1. cubic (3C) AlGaN2 layer with a thickness of 40 µm and a doping density of 2 × 10¹⁵ cm⁻³: PBE bands corrected to HSE06 with PBE electron-phonon scattering, in an energy-diffusion equation electric field for an electron ionisation coefficient of 10⁴ cm⁻¹ 3.75 MV/cm